{"formula": "Al substituting for Ti at the Σ5 (210)[001] symmetric tilt grain boundary in rock-salt TiN", "case": "substituting on the most open Ti site, one solute atom per 0.80 nm²", "xc": "r²SCAN", "remark": "not checked against measurements", "segregation energy relative to a substitutional site in bulk TiN (negative = favorable segregation) [eV]": 0.01}